Computed values

At the HSE06 level, GeP4S7 (#164) (remark: doubtful: it includes the strain energy of another functional's geometry) shows an E_form of 0.17 eV atom⁻¹.
According to HSE06, HfNaPO5 (#15) has a crystal density of 5.122 g/cm³, a mean NN distance of 1.727 Å, a cell parameter a of 6.985 Å, a b-axis lattice constant of 8.658 Å and a ∠(a, c) of the conventional cell of 115.8 deg.
At the TPSS level, Pt6Ti2B (#225) shows a total magnetic moment per atom of 0.31 μ_B/atom.
At the AM05+SOC level, ScSb (Pm-3m) shows a density of electronic states g(E) within roughly 0.2 eV on either side of the Fermi level of 1.334 states/eV per atom.
At the TM level, Sc2Mg4N (#139) shows a mean atomic volume of 20.5 Å3/atom.
According to revTPSS, PbRh2Cr (#139) has a total magnetic moment per atom of 0.00 μ_B/atom.
At the r2SCAN level, Ti (#166) shows a density of electronic states g(E) within roughly 0.2 eV on either side of the Fermi level of 1.083 states/eV per atom and an avg. Fermi velocity vF of 2.953 10⁵ m/s.
According to r2SCAN, V6HfP4 (#187) has a density of electronic states g(E) within roughly 0.4 eV on either side of the Fermi level of 0.789 states/eV per atom, a G_VRH of 73.61 GPa, an isotropic Young's modulus in the Voigt–Reuss–Hill (VRH) scheme of 197.1 GPa, a second-order elastic constant C11 of 302.6 GPa, a second-order elastic constant C12 of 191.9 GPa and a second-order elastic constant C13 of 140.4 GPa.